[r2SCAN meta-GGA] Ge₂Sb₂Te₅ (Cm, no. 8), ε_[001] = -1.5%, uniaxial: ΔE vs. the undeformed cell = 1.451 meV/atom, applied uniaxial stress (σ > 0 for tension) = -0.958 GPa
[r2SCAN+rVV10] ordered Ge₀.₂₅Si₀.₇₅ (R3m, no. 160), biaxial ε_∥ = +3%, (0001) plane: ΔE vs. the undeformed cell = 24.37 meV/atom, ⟨σ_∥⟩ (tension positive) = 6.021 GPa
[RPBE] ZrHfO4 (P-4m2), +2% biaxial strain in the (001) plane, other dimensions held: ΔE vs. the undeformed cell = 14.32 meV/atom, ⟨σ_∥⟩ (tension positive) = 9.814 GPa
[GGA-PBEsol] B2PN (P-4m2), -2.4% biaxial strain in the (001) plane, other dimensions held: ΔE vs. the undeformed cell = 18.45 meV/atom, ⟨σ_∥⟩ (tension positive) = -14.75 GPa
[GFN1-xTB (tight binding)] NbW3S8 (P-6m2), -1.2% biaxial strain in the (0001) plane: ΔE vs. the undeformed cell = 3.216 meV/atom, ⟨σ_∥⟩ (tension positive) = -2.680 GPa
[GGA-PBE] GeSi5N8 (Pm), -1.5% biaxial strain in the (001) plane (remark: doubtful): ΔE vs. the undeformed cell = 6.992 meV/atom
[GGA-PBEsol] SrNi₂Ag₃ (P6/mmm, no. 191), biaxial ε_∥ = +1%, (0001) plane: ΔE vs. the undeformed cell = 1.725 meV/atom, ⟨σ_∥⟩ (tension positive) = 1.458 GPa
[PET-OMAD-S (machine-learned potential)] WMoS₂Te₂, freestanding sheet, +1% equibiaxial in-plane strain: ΔE vs. the undeformed cell = 2.312 meV/atom, average in-plane stress (tensile positive) = 1.159 N/m
[r2SCAN+rVV10] InGa3Se3S (P3m1), +4.5% uniaxial strain along [1-100]: ΔE vs. the undeformed cell = 12.68 meV/atom, applied uniaxial stress (σ > 0 for tension) = 3.572 GPa
[PET-OMAD-S (machine-learned potential)] SnSi₂O₆ (C2, no. 5), ε_[100] = +2%, uniaxial: ΔE vs. the undeformed cell = 0.682 meV/atom, applied uniaxial stress (σ > 0 for tension) = 0.779 GPa
[GGA-PBE] ordered Zr₀.₂₅Ti₀.₇₅O₂ (C222, no. 21), ε_[010] = +0.5%, uniaxial: ΔE vs. the undeformed cell = 0.068 meV/atom, applied uniaxial stress (σ > 0 for tension) = 0.520 GPa
[PET-OMAD-S (machine-learned potential)] MgS₂ (R3̄m, no. 166), +3% shear, axes [0001] and [11̄00]: ΔE vs. the undeformed cell = 1.451 meV/atom, τ_shear = 0.774 GPa
[GGA-PBE] GaAl₂As₃ (P3m1, no. 156), biaxial ε_∥ = -1.2%, (0001) plane: ΔE vs. the undeformed cell = 3.286 meV/atom, ⟨σ_∥⟩ (tension positive) = -1.889 GPa
[r2SCAN meta-GGA] BaSrHf₂O₆ (P4/mmm, no. 123), biaxial ε_∥ = -3%, (001) plane (remark: doubtful): ΔE vs. the undeformed cell = 36.45 meV/atom
[PET-OMat-S (machine-learned potential)] ordered Si₀.₅Ge₀.₅ (Cm, no. 8), ε_[100] = -3%, uniaxial: ΔE vs. the undeformed cell = 9.728 meV/atom, applied uniaxial stress (σ > 0 for tension) = -4.383 GPa
[PET-OMat-S (machine-learned potential)] M'-LuTaO₄ (P2/c, no. 13), biaxially strained by +3% in the (001) plane, cell otherwise fixed (remark: doubtful: this method may have relaxed the cell to another structure than the given one): ΔE vs. the undeformed cell = 23.54 meV/atom, ⟨σ_∥⟩ (tension positive) = 9.448 GPa
[GGA-PBEsol] Cd3Mg4S4Se3 (R3m), -2.4% biaxial strain in the (11-20) plane: ΔE vs. the undeformed cell = 7.496 meV/atom, ⟨σ_∥⟩ (tension positive) = -1.893 GPa
[GGA-PBEsol] Ga₇AlP₆Sb₂ (Pm, no. 6), biaxial ε_∥ = -2%, (001) plane: ΔE vs. the undeformed cell = 8.025 meV/atom, ⟨σ_∥⟩ (tension positive) = -2.888 GPa
[GGA-PBE] AgCuO (Cmme, no. 67), +3.6% uniaxial deformation along [001], cell otherwise fixed: ΔE vs. the undeformed cell = 1.939 meV/atom
[rigid-ion Morse (force field)] MgZn5O6 (P3m1), -1% biaxial strain in the (0001) plane: ΔE vs. the undeformed cell = 1.370 meV/atom, ⟨σ_∥⟩ (tension positive) = -1.905 GPa
[GGA-PBE] ordered Sc₀.₈Al₀.₂N (R3̄m, no. 166), biaxial ε_∥ = +3%, (0001) plane: ΔE vs. the undeformed cell = 27.73 meV/atom, ⟨σ_∥⟩ (tension positive) = 13.12 GPa
[r2SCAN+rVV10] In3Ga3WO12 (R3), -1% biaxial strain in the (0001) plane: ΔE vs. the undeformed cell = 1.835 meV/atom, ⟨σ_∥⟩ (tension positive) = -2.236 GPa
[GFN1-xTB (tight binding)] Si₃GeSn₂ (Imm2, no. 44), ε_[001] = -1.6%, uniaxial: ΔE vs. the undeformed cell = 0.841 meV/atom, applied uniaxial stress (σ > 0 for tension) = -0.801 GPa
[MACE-MPA-0 (machine-learned potential)] TaVCN (Pmm2, no. 25), ε_[100] = -1.5%, uniaxial: ΔE vs. the undeformed cell = 3.912 meV/atom, applied uniaxial stress (σ > 0 for tension) = -8.281 GPa